Computed values

Formula; Symmetry; System; Functional; Remark; Specific surface energy [J/m2]; experiment
(11-20)-oriented Re3N surface; P-6m2, No. 187; 4.2 Å film; DFT (PBEsol); -; 3.99; -
(11-20)-oriented AlCu surface; R-3m, No. 166; 9.6 Å film; DFT (PBE); doubtful: it includes the strain energy of another functional's geometry; 1.11; -
(0001)-oriented TaGeSi surface; P3212, No. 153; 6.7 Å film; DFT (PBEsol); -; 2.29; -
(11-20)-oriented wurtzite indium monoarsenide surface; -; 8.5 Å film; DFT-LDA; -; 0.57; InAs (F-43m): surface energy = 0.43 J/m² (single crystal, (110) face, indentation)